Simulation summary

Q: What does PET-MAD-S 1.6 (machine-learned potential) give for Ca3Sn2GeF18 [#155]?
A: The bulk modulus is 38 GPa.

Q: What does SCAN give for Pt2Ge [P63/mmc]?
A: The density of states within about 0.2 eV of the Fermi level is 0.440 states/eV per atom.

Task: estimate the r²SCAN result for In6Al3GaP10 [Pm] (-1.5% biaxial strain in the (100) plane).
Answer: volume 23 Å³ per atom

Q: What does HSE12s give for Pt2Al3 [#164] (-1% uniaxial strain along [11-20])?
A: The calculated band gap is 0.0 eV.